DFT results

formula, system, theory, shortest Al-Ir distance from the solute [Å], Bader charge of the Al solute [e], Voronoi volume of the Al solute [Å³]
Al at the Σ11 (113)[1-10] symmetric tilt grain boundary of fcc Ir, "energetically preferred site, 0.86 nm² of boundary area per solute atom", r²SCAN, 2.52, 2.29, 14.5